- orthorhombic In2 Te1 (Cmcm, no. 63): r²SCAN+D3(BJ) electronic density of states near the Fermi level (within about 0.2 eV) 0.351 states/eV per atom
- IrRhPt4Al8 (P2/m): HSE03 volume per atom 15.1 Å³ per atom
- trigonal C1 Se2 Ta1 V1 (P3m1, no. 156): LDA (remark: doubtful: it includes the strain energy of another functional's geometry) formation energy per atom -0.77 eV/atom
- rhombohedral K1 Nd1 O2 (R-3m, no. 166), +1% biaxial strain in the (10-10) plane: PBEsol+SOC magnetization M 0.74 μB per atom